Relaxed structures from a DFT study of Li on Ga's site next to Ti on Ga's site in Ga2O3 (C2/m)

They can include metastable forms and reference structures, such as a clean host or a free molecule. Learned potentials proposed many of the starting structures, and made any amorphous part.

A periodic cell (Ga66LiO102Ti, charge -1), relaxed in DD-r2SCAN (26.5% exact exchange):
170
Lattice="-3.3153 -4.5262 -11.2031 -1.3831 -12.0698 5.6015 -10.7797 6.0349 -5.6015" pbc="T T T"
Ga -13.389 1.508 -15.157
O -12.955 -4.526 -13.397
O -12.948 -1.515 -13.394
O -12.953 1.502 -13.391
Ga -10.101 -3.017 -12.851
Ga -10.092 0.006 -12.851
O -9.107 -4.523 -12.569
O -9.118 -1.512 -12.559
Ga -13.297 -6.037 -12.246
Ga -13.318 -3.017 -12.245
Ga -13.301 -0.008 -12.241
O -11.421 -6.034 -11.572
O -5.331 -4.525 -11.565
O -11.433 -3.02 -11.565
O -11.426 -0.009 -11.562
O -13.453 -7.545 -10.853
O -7.37 -6.029 -10.86
O -13.475 -4.524 -10.85
O -7.377 -3.03 -10.838
O -13.469 -1.514 -10.845
Ga -11.583 -10.563 -10.162
Ga -11.582 -7.553 -10.158
Ga -5.494 -6.031 -10.161
Ga -11.605 -4.525 -10.179
Ga -5.489 -3.009 -10.172
Ga -11.595 -1.508 -10.171
Ga -11.586 1.508 -10.168
O -9.709 -4.522 -9.865
O -9.683 -7.557 -9.845
O -3.598 -6.032 -9.845
O -9.7 -1.514 -9.83
O -9.707 1.496 -9.823
Ga -8.725 -6.04 -9.613
Ga -8.715 -3.021 -9.568
Ga -8.703 -0.002 -9.558
Ga -8.684 -9.067 -9.514
O -11.938 -12.073 -9.011
O -11.942 -9.062 -9.021
O -5.838 -7.528 -9.01
O -11.942 -6.025 -9.032
O -5.815 -4.514 -9.02
O -11.933 -3.02 -9.016
O -5.837 -1.515 -9.007
O -11.941 -0.005 -9.016
O -11.93 3.019 -9.012
O -8.198 -5.863 -7.879
O -8.256 -12.084 -7.779
O -8.119 -9.156 -7.837
O -8.292 -3.032 -7.783
O -8.263 -0.009 -7.788
Ga -5.411 -10.561 -7.253
Ga -11.443 -9.029 -7.252
Ga -11.492 -6.078 -7.262
Ga -5.349 -4.522 -7.262
Ga -11.493 -3.017 -7.256
Ga -11.481 -0.002 -7.257
Ga -11.471 3.015 -7.252
Ga -5.393 -13.578 -7.249
Ga -5.457 -7.547 -7.22
Ga -5.381 -1.505 -7.249
O -4.406 -12.071 -6.975
O -10.493 -10.564 -6.972
O -4.424 -9.05 -6.979
O -10.51 -7.533 -6.999
O -4.408 -6.047 -6.974
O -10.496 -4.536 -6.977
O -4.384 -3.007 -6.965
O -10.498 -1.516 -6.971
O -10.495 1.502 -6.963
O -10.489 4.524 -6.962
Li -8.594 -7.66 -6.657
Ti -8.584 -4.632 -6.68
Ga -8.599 -13.566 -6.627
Ga -8.581 -10.508 -6.65
Ga -2.49 -3.017 -6.639
Ga -8.604 -1.501 -6.619
Ga -8.596 1.509 -6.644
O -6.713 -13.598 -5.955
O -12.799 -9.062 -5.956
O -12.808 -6.019 -5.953
O -6.697 -4.487 -5.99
O -6.716 -1.504 -5.967
O -6.719 1.505 -5.959
O -6.694 -10.605 -5.941
O -6.666 -7.52 -5.869
O -8.759 -12.113 -5.232
O -8.743 -9.187 -5.193
O -8.747 -5.853 -5.191
O -2.68 -4.528 -5.244
O -8.754 -2.981 -5.242
O -2.667 -1.504 -5.242
O -8.763 0.004 -5.241
O -8.762 3.012 -5.241
Ga -6.888 -12.06 -4.561
Ga -6.923 -9.031 -4.592
Ga -12.95 -7.549 -4.568
Ga -6.891 -6.076 -4.566
Ga -6.878 -3.014 -4.562
Ga -6.883 0.005 -4.568
Ga -6.891 3.02 -4.561
O -4.974 -15.087 -4.237
O -4.983 -12.083 -4.229
O -5.005 -9.055 -4.214
O -11.059 -7.548 -4.233
O -4.987 -6.024 -4.218
O -11.084 -4.519 -4.239
O -4.979 -3.004 -4.245
O -11.068 -1.514 -4.25
O -4.987 0.006 -4.234
O -11.076 1.511 -4.245
Ga -10.069 -9.069 -3.972
Ga -4.024 -7.545 -3.953
Ga -10.088 -6.031 -3.959
Ga -4.005 -4.52 -3.95
Ga -10.082 -3.02 -3.958
Ga -3.994 -1.5 -3.955
Ga -10.099 0.001 -3.954
Ga -10.091 3.016 -3.95
Ga -3.989 -13.58 -3.949
Ga -4.024 -10.56 -3.949
O -7.2 -10.571 -3.396
O -7.272 -7.543 -3.381
O -7.181 -4.519 -3.418
O -7.221 -1.502 -3.417
O -7.229 1.507 -3.412
O -3.535 -13.575 -2.187
O -3.557 -10.558 -2.186
O -9.653 -9.059 -2.188
O -3.554 -7.543 -2.188
O -9.644 -6.034 -2.191
O -3.546 -4.52 -2.19
O -9.63 -3.019 -2.197
O -3.548 -1.504 -2.192
O -3.558 1.513 -2.184
Ga -6.776 -1.506 -1.655
Ga -6.766 -10.56 -1.645
Ga -6.778 -7.542 -1.64
Ga -6.762 -4.524 -1.65
O -5.785 -6.036 -1.362
O -11.868 -4.525 -1.366
O -5.784 -3.008 -1.363
O -5.781 -12.07 -1.346
O -5.792 -9.048 -1.342
Ga -3.889 -12.067 -1.033
Ga -3.901 -9.047 -1.035
Ga -9.975 -7.547 -1.048
Ga -3.893 -6.031 -1.034
Ga -9.97 -4.527 -1.042
Ga -3.887 -3.018 -1.038
Ga -3.89 0.004 -1.042
O -2.025 -9.053 -0.359
O -8.11 -7.549 -0.355
O -2.023 -6.038 -0.365
O -8.1 -4.524 -0.369
O -2.017 -3.011 -0.357
O -4.065 -10.554 0.367
O -4.062 -7.543 0.366
O -10.139 -6.037 0.352
O -4.059 -4.521 0.351
Ga -2.194 -10.563 1.044
Ga -2.187 -7.546 1.036
Ga -2.199 -4.52 1.052
O -6.382 -6.037 1.341
O -6.38 -9.045 1.371
Ga -5.393 -10.549 1.656
Ga -5.391 -7.533 1.666
O -2.526 -12.076 2.192
O -2.531 -9.054 2.191
O -2.495 -6.047 2.176
Ga -2.07 -12.07 3.952

A periodic cell (Ga66LiO102Ti, charge +1, net moment 2 μB), relaxed in r2SCAN:
170
Lattice="-3.3555 -4.5596 -11.2827 -1.3864 -12.1589 5.6413 -10.8701 6.0794 -5.6413" pbc="T T T"
Ga -13.528 1.516 -15.259
O -13.052 -4.559 -13.491
O -13.046 -1.518 -13.49
O -13.049 1.526 -13.491
Ga -10.186 -3.04 -12.952
Ga -10.192 -0.003 -12.956
O -9.198 -1.519 -12.663
O -9.205 -4.56 -12.623
Ga -13.418 -6.073 -12.35
Ga -13.403 -3.036 -12.335
Ga -13.397 0.004 -12.33
O -11.523 -6.1 -11.662
O -5.403 -4.563 -11.63
O -11.517 -3.047 -11.636
O -11.518 0.001 -11.642
O -13.581 -7.607 -10.903
O -7.457 -6.083 -10.915
O -13.565 -4.578 -10.919
O -7.46 -3.045 -10.92
O -13.564 -1.53 -10.921
Ga -11.676 -10.652 -10.274
Ga -11.69 -4.534 -10.254
Ga -5.56 -6.084 -10.234
Ga -5.576 -3.047 -10.23
Ga -11.685 -1.508 -10.232
Ga -11.692 1.531 -10.228
Ti -11.712 -7.527 -10.119
O -9.782 -7.597 -9.867
O -3.648 -6.08 -9.913
O -9.781 -1.523 -9.908
O -9.774 1.518 -9.925
O -9.8 -4.566 -9.839
Ga -8.759 -9.13 -9.624
Ga -8.765 -6.067 -9.604
Ga -8.789 -3.038 -9.618
Ga -8.787 -0.004 -9.626
O -12.047 -12.14 -9.09
O -5.917 -7.603 -9.074
O -11.998 -6.108 -9.113
O -5.931 -4.572 -9.071
O -12.025 -3.049 -9.066
O -5.913 -1.524 -9.077
O -12.037 0.007 -9.075
O -11.996 3.072 -9.089
O -11.996 -9.074 -9.045
O -8.318 -12.157 -7.854
O -8.323 -0.002 -7.852
O -8.349 -9.103 -7.842
O -8.358 -6.084 -7.823
O -8.338 -3.053 -7.839
Ga -5.439 -10.644 -7.306
Ga -5.415 -7.606 -7.309
Ga -5.43 -4.568 -7.308
Ga -11.609 -3.03 -7.29
Ga -5.438 -1.514 -7.302
Ga -11.57 0.003 -7.299
Ga -11.572 3.045 -7.306
Ga -11.59 -9.132 -7.24
Li -11.688 -6.071 -7.222
O -4.45 -12.165 -7.018
O -10.58 -10.642 -7.025
O -4.436 -9.129 -7.018
O -4.433 -6.083 -7.02
O -4.458 -3.044 -7.024
O -10.586 -1.523 -7.015
O -10.579 1.525 -7.019
O -10.568 4.56 -7.025
O -10.577 -7.609 -6.852
O -10.578 -4.543 -6.878
Ga -8.673 -13.678 -6.693
Ga -8.665 -10.647 -6.688
Ga -8.616 -4.556 -6.653
Ga -2.562 -3.038 -6.684
Ga -8.672 -1.516 -6.689
Ga -8.671 1.519 -6.697
Ga -8.61 -7.602 -6.647
O -6.786 -13.685 -6.006
O -6.777 -10.642 -6.008
O -12.935 -9.128 -5.995
O -6.749 -7.605 -6.001
O -6.756 -4.564 -5.995
O -6.78 -1.517 -6.004
O -6.786 1.525 -6.008
O -13 -6.081 -5.916
O -8.838 -12.161 -5.289
O -8.804 -9.133 -5.279
O -8.785 -6.08 -5.278
O -2.706 -4.566 -5.28
O -8.81 -3.031 -5.274
O -2.754 -1.559 -5.278
O -8.838 0.002 -5.289
O -8.835 3.046 -5.292
Ga -6.953 -12.164 -4.597
Ga -6.924 -9.133 -4.586
Ga -13.123 -7.555 -4.63
Ga -6.913 -6.08 -4.575
Ga -6.936 -3.035 -4.586
Ga -6.955 0.003 -4.602
Ga -6.959 3.039 -4.597
O -11.111 -7.612 -4.466
O -11.114 -4.549 -4.459
O -5.05 -15.215 -4.281
O -5.044 -12.156 -4.281
O -5.023 -9.122 -4.273
O -5.018 -6.084 -4.262
O -11.162 -1.512 -4.269
O -5.057 0.004 -4.252
O -11.162 1.527 -4.265
O -5.045 -3.049 -4.249
Ga -4.089 -13.686 -3.976
Ga -4.042 -10.645 -3.976
Ga -10.148 -9.142 -3.994
Ga -4.029 -7.606 -3.975
Ga -10.152 -6.078 -4.03
Ga -4.035 -4.559 -3.975
Ga -10.159 -3.018 -3.991
Ga -4.067 -1.519 -3.974
Ga -10.17 0.008 -3.982
Ga -10.165 3.043 -3.98
O -7.295 -10.646 -3.434
O -7.29 -7.603 -3.441
O -7.296 -4.561 -3.43
O -7.302 -1.518 -3.435
O -7.311 1.522 -3.438
O -3.583 -13.693 -2.218
O -3.576 -10.634 -2.21
O -9.719 -9.11 -2.223
O -3.571 -7.603 -2.202
O -9.754 -6.083 -2.248
O -3.566 -4.557 -2.203
O -9.724 -3.051 -2.213
O -3.591 -1.517 -2.201
O -3.591 1.521 -2.205
Ga -6.821 -10.648 -1.66
Ga -6.824 -7.598 -1.67
Ga -6.827 -4.562 -1.659
Ga -6.82 -1.524 -1.672
O -5.822 -12.162 -1.374
O -5.846 -9.118 -1.38
O -5.833 -6.08 -1.371
O -11.953 -4.554 -1.382
O -5.84 -3.044 -1.345
Ga -3.894 -12.161 -1.053
Ga -10.058 -7.601 -1.055
Ga -3.92 -6.083 -1.05
Ga -10.054 -4.568 -1.054
Ga -3.923 -3.04 -1.05
Ga -3.945 -9.123 -1.043
Ga -3.931 0.002 -1.049
O -2.06 -9.109 -0.359
O -8.176 -7.588 -0.38
O -2.037 -6.076 -0.355
O -8.175 -4.571 -0.365
O -2.038 -3.033 -0.359
O -4.141 -10.596 0.365
O -4.099 -7.588 0.364
O -10.214 -6.062 0.36
O -4.09 -4.553 0.358
Ga -2.248 -10.676 1.006
Ga -2.21 -7.607 1.049
Ga -2.197 -4.563 1.045
O -6.448 -9.104 1.378
O -6.43 -6.066 1.377
Ga -5.459 -10.628 1.664
Ga -5.438 -7.596 1.658
O -2.518 -12.156 2.245
O -2.514 -9.146 2.191
O -2.56 -6.08 2.207
Ga -2.084 -12.155 4.012
Ga -2.094 -9.124 3.973

A periodic cell (Ga66LiO102Ti, net moment 1 μB), relaxed in r2SCAN:
170
Lattice="-3.3555 -4.5596 -11.2827 -1.3864 -12.1589 5.6413 -10.8701 6.0794 -5.6413" pbc="T T T"
Ga -13.525 1.518 -15.261
O -13.057 -4.563 -13.484
O -13.064 -1.515 -13.488
O -13.06 1.521 -13.489
Ga -10.182 0.004 -12.951
Ga -10.188 -3.034 -12.945
O -9.193 -1.515 -12.654
O -9.193 -4.551 -12.646
Ga -13.407 -6.089 -12.343
Ga -13.397 -3.039 -12.332
Ga -13.412 0.006 -12.331
O -11.516 -6.075 -11.658
O -5.398 -4.566 -11.631
O -11.521 -3.033 -11.64
O -11.52 0.001 -11.647
O -13.57 -7.595 -10.923
O -7.454 -6.087 -10.915
O -13.57 -4.556 -10.905
O -7.445 -3.041 -10.925
O -13.567 -1.53 -10.913
Ga -11.693 -7.616 -10.257
Ga -11.677 -1.506 -10.259
Ga -11.688 -10.643 -10.237
Ga -5.558 -6.084 -10.235
Ga -5.558 -3.043 -10.232
Ga -11.69 1.532 -10.238
Ti -11.694 -4.615 -10.088
O -3.644 -6.081 -9.918
O -9.759 -4.563 -9.91
O -9.778 -1.533 -9.904
O -9.774 1.514 -9.921
O -9.799 -7.598 -9.835
Ga -8.782 -9.124 -9.616
Ga -8.763 -6.095 -9.592
Ga -8.752 -3.03 -9.606
Ga -8.787 -0.006 -9.62
O -12.049 -12.155 -9.081
O -12.03 -9.108 -9.072
O -5.9 -7.608 -9.078
O -12.01 -6.058 -9.126
O -5.917 -4.568 -9.079
O -12.007 -3.064 -9.051
O -5.904 -1.519 -9.079
O -12.031 -0.002 -9.085
O -12.002 3.063 -9.093
O -8.261 -3.027 -7.851
O -8.314 0.004 -7.851
O -8.322 -12.154 -7.848
O -8.329 -9.113 -7.839
O -8.278 -6.102 -7.836
Ga -5.437 -10.646 -7.306
Ga -11.611 -9.118 -7.296
Ga -5.422 -7.607 -7.307
Ga -5.468 -4.565 -7.301
Ga -5.432 -1.513 -7.303
Ga -11.571 -0.012 -7.307
Ga -11.571 3.039 -7.312
Li -11.619 -6.023 -7.214
Ga -11.512 -3.097 -7.226
O -4.444 -12.166 -7.019
O -10.587 -10.629 -7.022
O -4.436 -9.13 -7.015
O -4.451 -6.077 -7.016
O -10.522 -4.561 -7.018
O -4.468 -3.051 -7.02
O -10.568 -1.52 -7.026
O -10.582 1.516 -7.024
O -10.567 4.555 -7.032
O -10.567 -7.617 -6.897
Ga -8.666 -13.678 -6.693
Ga -8.672 -10.641 -6.685
Ga -8.606 -7.596 -6.658
Ga -8.705 -4.558 -6.697
Ga -2.565 -3.038 -6.686
Ga -8.66 -1.52 -6.689
Ga -8.671 1.519 -6.693
O -6.78 -13.681 -6.005
O -6.774 -10.647 -6.004
O -12.93 -9.131 -6.006
O -6.748 -7.614 -5.993
O -6.794 -4.562 -5.993
O -6.77 -1.505 -5.999
O -6.778 1.528 -6.006
O -12.983 -6.082 -5.914
O -8.838 -12.161 -5.283
O -8.808 -9.137 -5.276
O -8.802 -6.099 -5.275
O -2.71 -4.57 -5.278
O -8.822 -3.014 -5.269
O -2.753 -1.567 -5.28
O -8.832 0.009 -5.285
O -8.834 3.041 -5.291
Ga -6.946 -12.164 -4.599
Ga -6.932 -9.127 -4.584
Ga -13.116 -7.556 -4.633
Ga -6.939 -6.073 -4.585
Ga -6.955 -3.039 -4.597
Ga -6.946 0.004 -4.598
Ga -6.949 3.04 -4.597
O -11.12 -7.612 -4.446
O -5.037 -15.205 -4.268
O -5.035 -12.167 -4.282
O -5.03 -9.115 -4.274
O -5.033 -6.079 -4.264
O -11.162 -1.518 -4.265
O -5.044 0.008 -4.256
O -11.158 1.519 -4.267
O -11.166 -4.555 -4.246
O -5.054 -3.048 -4.249
Ga -4.045 -13.685 -3.979
Ga -4.068 -10.644 -3.975
Ga -10.157 -9.136 -3.994
Ga -4.04 -7.596 -3.974
Ga -10.169 -6.068 -4.02
Ga -4.045 -4.557 -3.976
Ga -10.17 -3.04 -3.982
Ga -4.066 -1.521 -3.975
Ga -10.166 -0.002 -3.98
Ga -10.167 3.039 -3.982
O -7.28 -10.646 -3.431
O -7.287 -7.602 -3.435
O -7.304 -4.558 -3.427
O -7.293 -1.514 -3.435
O -7.305 1.524 -3.435
O -3.582 -13.69 -2.211
O -3.574 -10.629 -2.216
O -9.718 -9.114 -2.221
O -3.573 -7.598 -2.205
O -9.727 -6.094 -2.232
O -3.575 -4.556 -2.202
O -9.697 -3.047 -2.207
O -3.595 -1.523 -2.2
O -3.582 1.522 -2.204
Ga -6.809 -10.646 -1.654
Ga -6.824 -7.598 -1.663
Ga -6.825 -4.558 -1.662
Ga -6.821 -1.512 -1.67
O -5.812 -12.161 -1.374
O -5.834 -9.114 -1.377
O -5.834 -6.076 -1.372
O -11.964 -4.559 -1.354
O -5.846 -3.037 -1.337
Ga -10.052 -7.6 -1.052
Ga -10.059 -4.569 -1.064
Ga -3.926 0.002 -1.05
Ga -3.875 -12.156 -1.049
Ga -3.922 -9.122 -1.041
Ga -3.922 -6.082 -1.045
Ga -3.927 -3.04 -1.042
O -2.04 -9.107 -0.354
O -8.169 -7.594 -0.365
O -2.036 -6.075 -0.359
O -8.168 -4.564 -0.36
O -2.035 -3.038 -0.363
O -4.124 -10.597 0.359
O -4.095 -7.586 0.359
O -10.218 -6.074 0.355
O -4.095 -4.554 0.365
Ga -2.213 -10.679 1.023
Ga -2.204 -7.616 1.048
Ga -2.197 -4.568 1.043
O -6.435 -9.108 1.384
O -6.425 -6.077 1.376
Ga -5.436 -10.629 1.663
Ga -5.428 -7.598 1.66
O -2.565 -12.17 2.249
O -2.554 -9.134 2.2
O -2.553 -6.084 2.205
Ga -2.084 -12.16 4.001
Ga -2.089 -9.125 3.969

A periodic cell (Ga66LiO102Ti, charge -1), relaxed in r2SCAN:
170
Lattice="-3.3555 -4.5596 -11.2827 -1.3864 -12.1589 5.6413 -10.8701 6.0794 -5.6413" pbc="T T T"
Ga -13.512 1.52 -15.261
O -13.064 -4.559 -13.491
O -13.056 -1.525 -13.488
O -13.06 1.514 -13.485
Ga -10.195 -3.039 -12.944
Ga -10.186 0.008 -12.945
O -9.193 -4.556 -12.66
O -9.205 -1.522 -12.65
Ga -13.416 -6.082 -12.335
Ga -13.437 -3.04 -12.333
Ga -13.419 -0.007 -12.329
O -11.524 -6.079 -11.652
O -5.387 -4.558 -11.644
O -11.535 -3.042 -11.645
O -11.528 -0.009 -11.641
O -13.572 -7.6 -10.932
O -7.44 -6.074 -10.94
O -13.593 -4.558 -10.93
O -7.448 -3.051 -10.918
O -13.587 -1.526 -10.924
Ga -11.708 -4.559 -10.251
Ga -11.685 -10.641 -10.234
Ga -11.684 -7.609 -10.231
Ga -5.549 -6.076 -10.231
Ga -5.545 -3.032 -10.243
Ga -11.697 -1.52 -10.242
Ga -11.687 1.519 -10.239
O -9.771 -7.615 -9.915
O -3.638 -6.075 -9.912
O -9.797 -4.556 -9.933
O -9.787 -1.526 -9.898
O -9.793 1.507 -9.891
Ga -8.806 -6.086 -9.684
Ga -8.761 -9.136 -9.575
Ga -8.793 -3.044 -9.634
Ga -8.782 -0.003 -9.623
O -12.05 -12.162 -9.076
O -12.055 -9.129 -9.086
O -5.903 -7.583 -9.073
O -12.055 -6.07 -9.097
O -5.882 -4.547 -9.083
O -12.045 -3.044 -9.081
O -5.904 -1.526 -9.072
O -12.052 -0.005 -9.08
O -12.042 3.041 -9.076
O -8.187 -9.216 -7.889
O -8.27 -5.917 -7.939
O -8.321 -12.172 -7.835
O -8.361 -3.058 -7.836
O -8.328 -0.011 -7.842
Ga -5.444 -13.678 -7.302
Ga -5.462 -10.639 -7.306
Ga -11.541 -9.092 -7.306
Ga -5.507 -7.603 -7.271
Ga -11.591 -6.126 -7.316
Ga -5.401 -4.555 -7.314
Ga -11.592 -3.041 -7.309
Ga -5.431 -1.516 -7.303
Ga -11.579 -0.004 -7.31
Ga -11.569 3.037 -7.305
O -4.45 -12.16 -7.026
O -10.584 -10.639 -7.023
O -4.467 -9.116 -7.031
O -10.595 -7.588 -7.05
O -4.45 -6.091 -7.026
O -10.588 -4.572 -7.029
O -4.427 -3.029 -7.017
O -10.588 -1.529 -7.023
O -10.585 1.512 -7.014
O -10.579 4.557 -7.013
Ga -8.675 -13.666 -6.676
Ga -8.657 -10.584 -6.699
Li -8.668 -7.709 -6.703
Ti -8.664 -4.671 -6.732
Ga -2.518 -3.039 -6.686
Ga -8.68 -1.515 -6.666
Ga -8.671 1.52 -6.692
O -6.772 -13.696 -5.994
O -6.755 -10.679 -5.982
O -12.904 -9.128 -5.995
O -12.914 -6.064 -5.992
O -6.756 -4.525 -6.028
O -6.775 -1.517 -6.008
O -6.778 1.516 -5.998
O -6.729 -7.574 -5.913
O -8.834 -12.199 -5.272
O -2.708 -4.562 -5.283
O -8.828 -3.003 -5.281
O -2.696 -1.515 -5.282
O -8.838 0.004 -5.28
O -8.837 3.034 -5.28
O -8.818 -9.245 -5.236
O -8.824 -5.902 -5.232
Ga -6.948 -12.149 -4.593
Ga -6.983 -9.097 -4.625
Ga -13.055 -7.604 -4.599
Ga -6.948 -6.117 -4.601
Ga -6.939 -3.038 -4.596
Ga -6.942 0.005 -4.599
Ga -6.95 3.042 -4.593
O -5.018 -15.198 -4.265
O -5.028 -12.172 -4.257
O -11.148 -7.604 -4.261
O -11.174 -4.552 -4.268
O -5.024 -3.028 -4.273
O -11.159 -1.525 -4.277
O -5.032 0.005 -4.262
O -11.166 1.523 -4.273
O -5.049 -9.121 -4.243
O -5.03 -6.069 -4.246
Ga -4.026 -13.679 -3.975
Ga -4.06 -10.637 -3.975
Ga -10.149 -9.136 -3.998
Ga -4.06 -7.601 -3.979
Ga -10.17 -6.075 -3.985
Ga -4.041 -4.553 -3.976
Ga -10.164 -3.042 -3.985
Ga -4.031 -1.512 -3.981
Ga -10.182 0.001 -3.979
Ga -10.173 3.039 -3.976
O -7.27 -10.648 -3.422
O -7.341 -7.597 -3.408
O -7.252 -4.554 -3.443
O -7.289 -1.513 -3.442
O -7.298 1.518 -3.437
O -3.556 -13.674 -2.202
O -3.578 -10.635 -2.201
O -9.721 -9.126 -2.203
O -3.575 -7.599 -2.203
O -9.712 -6.079 -2.206
O -3.567 -4.553 -2.205
O -9.699 -3.041 -2.212
O -3.569 -1.516 -2.208
O -3.578 1.525 -2.199
Ga -6.821 -10.638 -1.66
Ga -6.833 -7.597 -1.656
Ga -6.816 -4.557 -1.665
Ga -6.83 -1.517 -1.669
O -5.828 -12.159 -1.358
O -5.839 -9.114 -1.355
O -5.831 -6.08 -1.375
O -11.961 -4.559 -1.377
O -5.83 -3.03 -1.376
Ga -10.053 -7.604 -1.056
Ga -10.049 -4.561 -1.051
Ga -3.921 0.004 -1.052
Ga -3.921 -12.155 -1.041
Ga -3.934 -9.113 -1.043
Ga -3.925 -6.075 -1.042
Ga -3.918 -3.041 -1.046
O -2.041 -9.12 -0.358
O -8.172 -7.605 -0.356
O -2.038 -6.083 -0.364
O -8.162 -4.557 -0.37
O -2.031 -3.034 -0.356
O -4.097 -10.632 0.367
O -4.094 -7.599 0.367
O -10.217 -6.082 0.352
O -4.09 -4.554 0.352
Ga -2.202 -7.602 1.045
Ga -2.209 -10.641 1.053
Ga -2.214 -4.553 1.061
O -6.428 -9.113 1.383
O -6.428 -6.082 1.352
Ga -5.433 -10.628 1.67
Ga -5.431 -7.589 1.68
O -2.551 -12.165 2.208
O -2.558 -9.12 2.207
O -2.52 -6.091 2.192
Ga -2.081 -12.16 3.979
